Q: What does PBE0-D3(BJ) give for gaseous cyclo[C(CH2CH3)CH2CH2CH2CH]?
A: The minimum C–H bond length is 1.080 Å, the length of the longest C-H bond is 1.10 Å, the shortest C–C bond is 1.330 Å and the upper end of the C-C bond length range is 1.54 Å.

Q: What does PBE0-D3(BJ) give for gaseous CH3CHNCH3?
A: The minimum C–H bond length is 1.090 Å, the length of the longest C-H bond is 1.10 Å, the C-C distance is 1.49 Å, the minimum C–N bond length is 1.260 Å and the length of the longest C-N bond is 1.44 Å.

Q: What does ωB97X-D3(BJ) give for gaseous CH2ClBr⁻ (doublet, in loosely held pieces, anion of: bromochloromethane)?
A: The smallest C–H separation is 1.087 Å, the C-Cl internuclear distance is 1.708 Å and the C-Br internuclear distance is 3.655 Å.

Q: What does ωB97X-D3(BJ) give for gaseous NiPr2⁺ (singlet, rearranged, cation of: diisopropylaminyl radical)?
A: The smallest C–H separation is 1.093 Å, the shortest C-C distance is 1.481 Å and the smallest C–N separation is 1.281 Å.